[r²SCAN+rVV10] 5-layer stack of MoS2 in AbA BcB AbA BcB CaC stacking, sites lettered from the bottom, anions in capitals (remark: not checked against measurements): mean on-site electrostatic potential of layer 5 with respect to that of layer 4 (layers labeled from the bottom) = -62.5 mV, number of electrons transferred per unit area from layer 4 to layer 5 above it = 1.78 ×10¹² cm⁻²
[r²SCAN+rVV10] 5-layer stack of WS2 in AbA BcB CbC AcA CaC stacking, sites lettered from the bottom, anions in capitals (remark: not checked against measurements): mean on-site electrostatic potential of layer 5 with respect to that of layer 4 (layers labeled from the bottom) = -7.2 mV, number of electrons transferred per unit area from layer 4 to layer 5 above it = 0.11 ×10¹² cm⁻²